Calculated properties

compound  space group  case  observed  theory  heat of formation [eV per atom]
Pd2As  Imm2  no spin  -  r2SCAN meta-GGA  -0.35
PdBF7  P2/c  -  -  r2SCAN meta-GGA  -1.99
CsCl-type BeNi  -  -  -  r2SCAN+rVV10  -0.46
MnZn2CdS4  P3m1  -  -  r2SCAN meta-GGA  -0.94
Al2OsMo  P4mm  -  -  DFT (PBE)  -0.30
Ir2S3  Pbcn  NSP calculation  Ir2S3 (Pbcn): formation enthalpy = -234 kJ/mol  DFT (PBE)  -0.37
LuLaCa2O5  R3m  -  -  r2SCAN meta-GGA  -3.41
AgSO4  Ibam  -  -  r2SCAN meta-GGA  -0.99
CaAu2Al  P63/mmc  -  -  r2SCAN meta-GGA  -0.69
Ti2NbCu  P4/mmm  -  -  r2SCAN+rVV10  -0.01
CsCaP  P4/nmm  -  -  r2SCAN+rVV10  -1.01
MoNb2TaS2  P4mm  -  -  r2SCAN+rVV10  -0.76
Zn4NaSb3  R-3m  -  -  DFT (PBE)  -0.11
ZrP2O7  R-3  -  -  r2SCAN+U  -2.94
Be2Cu  Fd-3m  -  -  DFT (PBE)  -0.14
PdFr2Br4  P4/mmm  -  -  r2SCAN+rVV10  -1.32
AgCs2H3  P21/c  -  -  r2SCAN meta-GGA  -0.19
PtNi2Mg4O8  C2/m  -  -  r2SCAN+U  -1.98
FeOCl·2H2O  Pmmn  -  -  r2SCAN+U+rVV10  -1.11
FeI2  P-3m1  -  formation enthalpy = -113 kJ/mol (298 K)  r2SCAN+rVV10  -0.30
HgLi2GeO4  I-42m  -  -  r2SCANh  -1.68
Ni3U2Si6  Cmmm  -  -  r2SCAN meta-GGA  -0.59
MnRbBr3  P63/mmc  -  -  r2SCAN+U  -1.59
EuSeO4  I41/a  -  -  r2SCAN meta-GGA  -1.80